First-principles data

We ran B2GP-PLYP-D3(BJ)//ωB97X-D3(BJ) on the gas-phase dissociative ionization e⁻ + PEt3 → PEt2⁺ + C2H5 + 2 e⁻ (remark: not checked against measurements) and found that its 0 K thermochemical threshold energy is 10.36 eV.